Calculated properties

When interstitial B in wurtzite GaN (P63mc) (charge +1) is calculated with DFT (PBEsol), the B self-force constant along the softest principal axis is 3.2 eV/Å², the middle eigenvalue of the on-site force-constant matrix of B is 3.2 eV/Å² and the B self-force constant along the stiffest principal axis is 80.9 eV/Å².